Task: estimate the PBEsol result for a freestanding sheet of AsSbSe₃.
Answer: formation energy -0.17 eV atom⁻¹